First-principles data

We ran r²SCAN+rVV10 on a Ge4As2Te7 (0001)/cubic BN (110) stack and found that its work of separation is 0.371 J/m², its shortest distance across is 3.30 Å and its interface dipole is -0.192 eV.